Relaxed structures from a DFT study of rock-salt MgO with 1 B for Mg and 1 N for O in 16 formula units; lowest arrangement found, stress-free

They can include metastable forms, forms that only their symmetry keeps from distorting, and reference structures, such as a clean host or a free molecule. Many lattices were held, and may come from another functional. Learned potentials proposed many of the starting structures, and made any amorphous part.

A crystal, started in the rock salt structure (Mg15BNO15), relaxed in PBEsol with the lattice free:
{"group": "Cm", "cell": {"a": 8.427, "b": 11.916, "c": 7.285, "beta": 124.48}, "sites": [["B", "2a", 0.3813, 0, 0.1221], ["Mg", "2a", 0.0028, 0.5, 0.5201], ["Mg", "2a", 0.0039, 0, 0.5176], ["Mg", "2a", 0.2368, 0.5, 0.0005], ["Mg", "4b", 0.1097, 0.1194, 0.2394], ["Mg", "4b", 0.1355, 0.3685, 0.2546], ["Mg", "4b", 0.2382, 0.2472, 0.9844], ["Mg", "4b", 0.3615, 0.1249, 0.7511], ["Mg", "4b", 0.38, 0.3794, 0.7576], ["Mg", "4b", 0.4969, 0.2506, 0.5014], ["N", "2a", 0.4793, 0, 0.0154], ["O", "2a", 0.243, 0, 0.497], ["O", "2a", 0.2485, 0.5, 0.5048], ["O", "2a", 0.4739, 0.5, 0.9986], ["O", "4b", 0.1099, 0.133, 0.7328], ["O", "4b", 0.1122, 0.375, 0.7434], ["O", "4b", 0.2405, 0.2472, 0.4891], ["O", "4b", 0.3661, 0.1021, 0.2243], ["O", "4b", 0.3671, 0.369, 0.2445], ["O", "4b", 0.4959, 0.2532, 0.9991]]}

A crystal, started in the rock salt structure (Mg15BNO15), relaxed in r2SCAN+rVV10 with the lattice free:
{"group": "Cm", "cell": {"a": 8.38, "b": 11.847, "c": 7.245, "beta": 124.47}, "sites": [["B", "2a", 0.3811, 0, 0.1219], ["Mg", "2a", 0.0027, 0.5, 0.5201], ["Mg", "2a", 0.0035, 0, 0.5169], ["Mg", "2a", 0.2371, 0.5, 0.0005], ["Mg", "4b", 0.1099, 0.1194, 0.2394], ["Mg", "4b", 0.1354, 0.3685, 0.2546], ["Mg", "4b", 0.2382, 0.2472, 0.9844], ["Mg", "4b", 0.3612, 0.125, 0.7507], ["Mg", "4b", 0.3798, 0.3793, 0.7572], ["Mg", "4b", 0.4967, 0.2504, 0.501], ["N", "2a", 0.4792, 0, 0.0153], ["O", "2a", 0.2429, 0, 0.4969], ["O", "2a", 0.2484, 0.5, 0.5048], ["O", "2a", 0.4745, 0.5, 0.9985], ["O", "4b", 0.1098, 0.133, 0.7327], ["O", "4b", 0.1124, 0.375, 0.7437], ["O", "4b", 0.2406, 0.2472, 0.4893], ["O", "4b", 0.3666, 0.1026, 0.2256], ["O", "4b", 0.3672, 0.3691, 0.2446], ["O", "4b", 0.4958, 0.2531, 0.9991]]}

A crystal, started in the rock salt structure (Mg15BNO15), relaxed in LDA with the lattice free:
{"group": "Cm", "cell": {"a": 8.328, "b": 11.774, "c": 7.2, "beta": 124.51}, "sites": [["B", "2a", 0.3794, 0, 0.1206], ["Mg", "2a", 0.0027, 0.5, 0.5199], ["Mg", "2a", 0.0034, 0, 0.5165], ["Mg", "2a", 0.2369, 0.5, 0.0004], ["Mg", "4b", 0.1103, 0.1195, 0.2396], ["Mg", "4b", 0.1352, 0.3686, 0.2546], ["Mg", "4b", 0.2385, 0.2471, 0.985], ["Mg", "4b", 0.3616, 0.125, 0.7509], ["Mg", "4b", 0.3797, 0.3792, 0.7572], ["Mg", "4b", 0.4967, 0.2503, 0.5008], ["N", "2a", 0.479, 0, 0.0148], ["O", "2a", 0.2434, 0, 0.4971], ["O", "2a", 0.2475, 0.5, 0.5038], ["O", "2a", 0.4747, 0.5, 0.9985], ["O", "4b", 0.11, 0.1328, 0.7331], ["O", "4b", 0.1127, 0.3749, 0.7438], ["O", "4b", 0.2409, 0.2472, 0.4897], ["O", "4b", 0.3656, 0.1027, 0.2249], ["O", "4b", 0.3675, 0.3693, 0.2448], ["O", "4b", 0.4961, 0.2529, 0.9995]]}
